DFT results

crystal  space group  system  functional  remark  quadrupole coupling eQVzz/h of ⁵⁵Mn [MHz]
wurtzite GaN  P63mc  Mn on Ga's site next to interstitial Li, charge 0, spin 5/2, about Cs symmetry, nucleus: Mn with 4 N at 1.99 to 2.15 Å and 1 Li at 2.31 Å, part of the defect and with the most spin  PBEsol on HSE06 geometries  not checked against measurements  -39.9